Computed values

Formula; Functional; Remark; Harmonic heat capacity (500 K) [J/(g K)]; Harmonic heat capacity (600 K) [J/(g K)]
melt-quenched amorphous zirconium hafnium lanthanum oxynitride (Zr₀.₅₆Hf₀.₃₇La₀.₀₇O₁.₀₈₇N₀.₅₈₅); r2SCAN+rVV10; a learned potential made the glass; 0.391; 0.404